Compound, Case, Theory, Remark, Core-level In 3d binding-energy shift (relative to its element's mean in the defect-free film) [eV]
amorphous In-Ga oxide (In:Ga = 2:1), "In atom (with a share of the trapped electrons; neighbours O at 2.16, 2.19, 2.26, 2.29 and 2.35 Å; nearest metal In at 2.75 Å; 2.08 Å from the defect) at an O vacancy (charge 0; the missing O was bonded to 4 In; nearest metals In at 1.8 Å, In at 2.1 Å, In at 2.3 Å, In at 2.7 Å and Ga at 3.7 Å)", LAK ΔSCF on r2SCAN geometries, not checked against measurements; a learned potential made the glass, -0.41